1. wurtzite BeO [P63mc, #186], Va_O–Va_O pair: HSE06 hybrid DFT (remark: v_O–v_O(-4) may not be converged; some electrons of v_O(-4) may be the host's own; v_O(-4) has rearranged away from the named sites; v_O(-4) may not be converged; the host may rearrange around v_O(-4)) association energy for Fermi energy at the conduction band edge (positive = bound) -2.31 eV
2. monoclinic HfO2 [P21/c, #14], In_Hf–C_O pair: PBE0 (remark: the host may rearrange around C_O–In_Hf(+2)) association energy for (C_O–In_Hf)⁺² formed from C_O⁺³ + In_Hf⁻¹ (positive = bound) 1.22 eV